1. 4H-carborundum (P63mc), Ti–Si complex (Ti_Si–Si_C), 4H polytype, charge +3, spin 1/2, on the quasi-cubic site of C and the quasi-cubic site of Si, about Cs symmetry, nucleus: C with 4 Si at 1.87 to 1.90 Å, 3.74 Å from the atom with the most spin, mean of 2 alike: DD-PBE0 on HSE06 geometries (remark: the ground state is unsure) isotropic ¹³C hyperfine coupling a 3.50 MHz, axial ¹³C hyperfine coupling b (A∥ = a + 2b) 1.59 MHz, net spin on the atom (in its Voronoi cell) 0.012 electrons
2. C (carbon) (Fd-3m), C–Si complex (C_i–Si_C), charge +1, spin 1/2, about Cs symmetry, nucleus: C with 4 C at 1.51 to 1.55 Å, 2.3 Å from the atom with the most spin, mean of 2 alike: r²SCAN on HSE06 geometries (remark: in a test radical the isotropic part was over 25% off the all-electron value) isotropic ¹³C hyperfine coupling a 34.3 MHz, axial ¹³C hyperfine coupling b (A∥ = a + 2b) 4.66 MHz